Calculated properties

Formula	Symmetry	Theory	Result	experiment
hilgardite-1A (Ca₂B₅O₉Cl·H₂O)	P1	HSE06	ion-clamped dielectric constant 2.67; n 1.64; optical birefringence 0.046; R (below E_g) 0.058; α_el 17.6 Å³ per formula unit	refractive index 1.636 (parahilgardite, at 589 nm, single listed value)
SnSi₂As₄	P4̄2m	HSE06	ion-clamped dielectric constant 13.9; n 3.73; optical birefringence 0.238; R (below E_g) 0.333; α_el 32.4 Å³ per formula unit	-
NdBa₂SbO₆	Fm3̄m	HSE06	ion-clamped dielectric constant 3.83; n 1.96; optical birefringence 0.000; R (below E_g) 0.105; α_el 18.4 Å³ per formula unit	-
O′3-type Co₂Na₃SbO₆	-	HSE06	ion-clamped dielectric constant 3.37; n 1.83; optical birefringence 0.211; R (below E_g) 0.087; α_el 14.0 Å³ per formula unit	-
W2MoTe6	P-6m2	HSE06	ion-clamped dielectric constant 13.3; n 3.64; optical birefringence 1.522; R (below E_g) 0.324; α_el 45.8 Å³ per formula unit	-
In₄MgCaS₈	R3m	HSE06	ion-clamped dielectric constant 5.78; n 2.40; optical birefringence 0.062; R (below E_g) 0.170; α_el 48.5 Å³ per formula unit	-
TiHf₃S₈	R3̄m	r²SCAN and r²SCAN+rVV10	ion-clamped dielectric constant 8.60; lattice contribution to the static dielectric constant 43.3; n 2.93; optical birefringence 1.058; R (below E_g) 0.242; α_el 45.6 Å³ per formula unit	-
CaTi₂O₁₀P₂	Fdd2	HSE06	ion-clamped dielectric constant 3.57; n 1.89; optical birefringence 0.185; R (below E_g) 0.095; α_el 18.8 Å³ per formula unit	-
ZrHf₂Mg₃N₆	C2/m	HSE06	ion-clamped dielectric constant 6.83; n 2.61; optical birefringence 0.340; R (below E_g) 0.199; α_el 21.4 Å³ per formula unit	-
InCd₂AgS₄	Cm	r²SCAN and r²SCAN+rVV10	ion-clamped dielectric constant 6.15; lattice contribution to the static dielectric constant 3.53; n 2.48; optical birefringence 0.026; R (below E_g) 0.181; α_el 29.7 Å³ per formula unit	-
Cr₂OSe	P2₁/m	HSE06	ion-clamped dielectric constant 7.95; n 2.82; optical birefringence 0.109; R (below E_g) 0.227; α_el 10.2 Å³ per formula unit	-
cubic perovskite URbO₃	-	r²SCAN+U and HSE06	ion-clamped dielectric constant 4.26; lattice contribution to the static dielectric constant 13.5; n 2.06; optical birefringence 0.000; R (below E_g) 0.121; α_el 10.1 Å³ per formula unit	-